TiHf3CN3 (space group Pmmm, #47) was studied in r²SCAN+SOC, where its formation energy per atom equals -1.71 eV atom⁻¹.
Within MACE-MPA-0 (machine-learned potential), PdCuAl2 (space group P4/mmm) is found to have a lowest zone-centre optic mode frequency (negative when imaginary) of 59.24 cm^-1.
Within r2SCAN meta-GGA, AlSrSi (space group I41md, #109) (in the unit cell of SrGaSi) is found to have a density of electronic states g(E) within roughly 0.2 eV on either side of the Fermi level of 0.396 states/eV per atom, an intraband plasma frequency ωp (isotropic average) of 3.827 eV, an intraband plasma energy for polarisation parallel to the basal plane of 4.005 eV, an unscreened plasma frequency along c of 3.444 eV, a direction-averaged ρλ of 19.29 10⁻¹⁶ Ω m² and a product of resistivity and electron mean free path in the ab plane of 18.22 10⁻¹⁶ Ω m².
Within HSE06 hybrid DFT, Ru2TiSb (space group P4/mmm, #123) (remark: doubtful: it includes the strain energy of another functional's geometry) is found to have a formation energy per atom of -0.58 eV atom⁻¹.
Within HSE06 hybrid DFT, ZnPbCdMgSe4 (space group I-4, #82) is found to have a Γ-point frequency of the computational cell's topmost phonon branch of 260.9 cm^-1 and a ΔH_mix relative to Mg2PbZnSe4 (I-42m) and Cd2PbZnSe4 (I-42m) of 0.199 meV atom⁻¹.
AlHI (space group Immm, #71) (in the unit cell of InHI) was studied in r2SCAN meta-GGA (remark: doubtful: it relaxed to a cell whose proportions differ from the given one's by over 8%; without LO-TO splitting), where its ω_max(Γ) equals 4393 cm^-1.
Co4La2AsP3 (space group Amm2, #38) was studied in PBEsol+SOC, where its net magnetic moment μ equals 0.25 μ_B/atom.
BaGa3In (space group I4mm) was studied in HISS, where its calculated energy band gap equals 0.00 eV.
Within DFT (PBEsol), Cu3AuNi2 (space group P4/mmm, #123) is found to have a bulk modulus B0 of 188 GPa.
Within r2SCAN meta-GGA, VNaK2O8 (space group I-42m, #121) is found to have a me* of 4.45 m₀.
Sn2HfGeO8 (space group Immm, #71) was studied in PET-MAD-S 1.6+D3(BJ) (machine-learned potential), where its lowest zone-centre optic mode frequency (negative when imaginary) equals 75.44 cm^-1, its average lattice thermal conductivity at 300 K equals 16.35 W/m-K and its isotopically pure lattice thermal conductivity κ_pure at 300 K, averaged over x, y and z equals 16.66 W/m-K.
Within r2SCAN meta-GGA, ZnHg2MgCd2S6 (space group Cm, #8) ((001) in-plane biaxial strain of -3%, no out-of-plane cell relaxation) is found to have a strain energy of 19.40 meV atom⁻¹ and a direction-averaged in-plane stress σip (positive for tension) of -4.588 GPa.
Within DFT (PBEsol), AlBPSb (space group P3m1) (-1% biaxial strain in the (0001) plane) is found to have a strain energy of 2.735 meV atom⁻¹ and a direction-averaged in-plane stress σip (positive for tension) of -2.295 GPa.
Within rVV10, 1T-VSe2 (space group P-3m1) (-0.8% biaxial strain in the (0001) plane) is found to have a net magnetic moment μ of 0.24 μ_B/atom.
NiCoScB2 (space group I-4m2, #119) was studied in HSE06 hybrid DFT, where its c33 equals 348.2 GPa, its c44 equals 168.6 GPa, its νH equals 0.206, its longitudinal sound velocity vl (polycrystalline) equals 8.390 km s⁻¹, its transverse acoustic velocity vT in polycrystalline form equals 5.108 km s⁻¹ and its Debye temperature derived from elastic moduli equals 780.5 K.
Within SevenNet-0 (machine-learned potential), PbIn2CaBr6 (space group R3, #146) is found to have a c44 of 6.86 GPa, a νH of 0.392, a longitudinal sound velocity vl (polycrystalline) of 2.623 km s⁻¹, a transverse acoustic velocity vT in polycrystalline form of 1.108 km s⁻¹ and a Debye temperature derived from elastic moduli of 111.3 K.
Within DFT-LDA, LaSr2NaS4 (space group P2/m, #10) is found to have an atomic volume of 24.8 Å³/atom.
Within r²SCAN+D3(BJ)-ATM, VTaZn3O8 (space group Cmc21, #36) is found to have a formation energy per atom of -2.24 eV atom⁻¹.
Within HSE06 hybrid DFT, AgAuMg2Ba (space group Fmm2, #42) is found to have a calculated energy band gap of 0.00 eV.
Ag3Mn3O4 (space group R-3m, #166) was studied in PET-OMat-S (machine-learned potential) (remark: not the ground state), where its lowest zone-centre optic mode frequency (negative when imaginary) equals -26.32 cm^-1.
In3Co2Nb3 (space group P-62m, #189) was studied in r2SCAN meta-GGA, where its lowest zone-centre optic mode frequency (negative when imaginary) equals 93.69 cm^-1.
Within DFT (PBEsol), Pb4SSe2Te (space group P-4m2) is found to have a mh* (harmonic average over directions) of 0.486 m₀.
Within r2SCAN meta-GGA, Ga2Al2BP5 (space group R3m) is found to have a me* of 0.22 m₀.
Within DD-RSH-CAM, Y2Cl3I3 (space group P-6, #174) is found to have a calculated direct band gap of 4.099 eV.
Within HISS, AgNi2Ga (space group P4/mmm) is found to have a lowest zone-centre optic mode frequency (negative when imaginary) of 104.5 cm^-1.
Within DFT-LDA, Mg2GeO4 (space group P-3m1) (remark: doubtful: it includes the strain energy of another functional's geometry) is found to have a formation energy per atom of -2.63 eV atom⁻¹.
Within AM05, VHfO4 (space group I41md, #109) (remark: doubtful: it includes the strain energy of another functional's geometry) is found to have a ΔH_mix relative to VO2 (P42/mnm) and HfO2 (P42/mnm) of 68.27 meV atom⁻¹.
PbSbO2F (space group P21/m, #11) was studied in HSE06 hybrid DFT, where its calculated direct band gap equals 3.877 eV.
AlIn3As2Sb2 (space group P3m1, #156) was studied in r2SCAN meta-GGA, where its a equals 4.389 Å, its c-axis lattice parameter equals 14.52 Å, its density equals 5.245 g/cc and its mean nearest-neighbor separation equals 2.648 Å.
Al4InP4Sb (space group R3m, #160) was studied in DFT (PBEsol), where its atomic volume equals 23.0 Å³/atom.
Within DFT (PBEsol), Ga2Li2SSe3 (space group C2, #5) is found to have a transverse acoustic velocity vT in polycrystalline form of 2.144 km s⁻¹ and a Debye temperature derived from elastic moduli of 254.1 K.
Within HSE06 hybrid DFT, PbCa2I6 (space group C2/m, #12) is found to have a calculated direct band gap of 3.838 eV.